## monoclinic Ge₂Sb₂SeTe₄ (Cm)
PET-OMat-S (machine-learned potential) results
lowest q = 0 optical phonon frequency ν_opt (minus sign if imaginary): -103.1 cm⁻¹

## ZnSiN2 (R-3m)
LDA results
lowest q = 0 optical phonon frequency ν_opt (minus sign if imaginary): 85.16 cm⁻¹

## zincblende cadmium telluride (F4̄3m), uniaxial [001] strain of +1%
LDA results
lowest q = 0 optical phonon frequency ν_opt (minus sign if imaginary): 152.7 cm⁻¹

## wurtzite aluminum arsenide, +2% (0001) biaxial strain
revPBE+D3(BJ) results
lowest q = 0 optical phonon frequency ν_opt (minus sign if imaginary): 68.52 cm⁻¹

## trigonal Al₂Zn (P3̄m1), -1% (0001) biaxial strain
PET-OMAD-S (machine-learned potential) results
lowest q = 0 optical phonon frequency ν_opt (minus sign if imaginary): 103.3 cm⁻¹

## layered LCO (R3̄m), uniaxial [0001] strain of +1.5%
LDA results
lowest q = 0 optical phonon frequency ν_opt (minus sign if imaginary): 244.9 cm⁻¹

## cubic osmium monosilicide (OsSi) (P2₁3), at the lattice parameters of FeSi
PBE results
lowest q = 0 optical phonon frequency ν_opt (minus sign if imaginary): 161.8 cm⁻¹

## cubic hafnium orthosilicate (HfSiO₄) (F4̄3m), +2% (001) biaxial strain
SevenNet-l3i5 (machine-learned potential) results
lowest q = 0 optical phonon frequency ν_opt (minus sign if imaginary): 63.33 cm⁻¹

## B1 indium(III) nitride, uniaxial [001] strain of +1.6%
PBEsol results
lowest q = 0 optical phonon frequency ν_opt (minus sign if imaginary): 221.6 cm⁻¹

## orthorhombic SnPbSSe (Pmm2)
LDA results
lowest q = 0 optical phonon frequency ν_opt (minus sign if imaginary): 32.35 cm⁻¹

## trigonal GaInSb₂ (P3m1)
PBE results
lowest q = 0 optical phonon frequency ν_opt (minus sign if imaginary): 33.40 cm⁻¹

## orthorhombic PdIrSi₂ (Pmn2₁)
MACE-MPA-0 (machine-learned potential) results
lowest q = 0 optical phonon frequency ν_opt (minus sign if imaginary): 72.53 cm⁻¹

## Cu3Au-type Pt₃Mn, under an applied pressure of 1.5 GPa
r2SCAN results
lowest q = 0 optical phonon frequency ν_opt (minus sign if imaginary): 120.8 cm⁻¹

## rhombohedral antimony (R3̄m)
PBE results
lowest q = 0 optical phonon frequency ν_opt (minus sign if imaginary): 104.1 cm⁻¹

## orthorhombic AlGa₂As₃ (Imm2), +1.6% [010] uniaxial strain, lateral dimensions fixed
PET-OMat-S (machine-learned potential) results
lowest q = 0 optical phonon frequency ν_opt (minus sign if imaginary): 77.15 cm⁻¹

## monoclinic niobium(V) oxide (Nb₂O₅) (P2/m)
PBEsol results
lowest q = 0 optical phonon frequency ν_opt (minus sign if imaginary): -191.9 cm⁻¹
⟨ε_∞⟩: 6.437
polarization-averaged long-wavelength refractive index: 2.537
measured: refractive index = 2.6 (H, at 632.8 nm)

## rhombohedral CdGePBi (R3m)
rev-vdW-DF2 results
lowest q = 0 optical phonon frequency ν_opt (minus sign if imaginary): 17.66 cm⁻¹

## rhombohedral strontium germanate (SrGeO₃) (R32), under an applied pressure of 20 GPa
rigid-ion Morse (force field) results
lowest q = 0 optical phonon frequency ν_opt (minus sign if imaginary): 63.97 cm⁻¹

## HfZrNb2O8 (Pmm2)
SevenNet-l3i5 (machine-learned potential) results
lowest q = 0 optical phonon frequency ν_opt (minus sign if imaginary): -232.2 cm⁻¹

## tetragonal ZnMg₃O₄ (P4/mmm), uniaxial [001] strain of -3.6%
PBE results
lowest q = 0 optical phonon frequency ν_opt (minus sign if imaginary): 141.8 cm⁻¹
⟨ε_∞⟩: 3.634

## AlInO3 (P63/mmc)
PBEsol results
lowest q = 0 optical phonon frequency ν_opt (minus sign if imaginary): 91.03 cm⁻¹
⟨ε_∞⟩: 3.954
polarization-averaged long-wavelength refractive index: 1.988
n_e − n_o: -0.051

## trigonal AlIn₂P₃ (P3m1), +1% (112̄0) biaxial strain
PBE results
lowest q = 0 optical phonon frequency ν_opt (minus sign if imaginary): 50.81 cm⁻¹

## LiAuB2C2 (Imm2)
PET-OMAD-S (machine-learned potential) results
lowest q = 0 optical phonon frequency ν_opt (minus sign if imaginary): -130.9 cm⁻¹

## trigonal AlInNSb (P3m1)
PBE+D3(BJ) results
lowest q = 0 optical phonon frequency ν_opt (minus sign if imaginary): 60.33 cm⁻¹